Simulation summary

Q: What does r²SCAN give for Bi in Si(001) under +2.6% strain exposed to Br at Δμ_Br = −0.45 eV?
A: The specific surface energy is 0.753 J/m², the critical Δμ for surface clearing is -1.11 eV, the distance to the nearest boundary in the phase diagram is 0.63 eV and the segregation energy E_seg is -1.92 eV.